| crystal | space group | functional | mean distance from the Zn site to its 2 nearest neighbours [Å] |
|---|---|---|---|
| Zn2PCl2 | C2/m | r2SCAN | 2.305 |